Computed values

[hybrid DFT (HSE06)] Sc4Ru3Co (#139), (1 0 0) slab, film 8.9 angstroms in thickness: vacuum work function = 3.83 eV
[hybrid DFT (HSE06)] TiNbRu2 (#123), (1 1 0) slab, film 10.8 angstroms in thickness: calculated Eg = 0.00 eV
[TASK] InSb3S6 (#36): calculated minimum direct energy gap = 2.193 eV
[DFT (r2SCAN)] Sc5Sb4Se (#71), neutral Se on the Sb site (site 1 of 2), 30 atoms per supercell, pure elements as reference: E_f = -1.27 eV
[r2SCAN+rVV10] Fe2TiO5 (#15), substitutional Co on the Fe site, 1 of 8 replaced (remark: doubtful: it includes the strain energy of another functional's geometry): energy of substitution = 1.46 eV
[HSE12] Sr2UCu2S5 (#12), (0 1 0) slab, film 7.8 angstroms in thickness: highest spin moment of any atom = 2.434 μ_B
[DFT (LDA)] LiTaCoAl (F-43m): electron effective mass m* = 0.63 m0
[HSEsol] Fe3PtNi2 (#123), (1 1 0) slab, film 7.3 angstroms in thickness: vacuum work function = 4.65 eV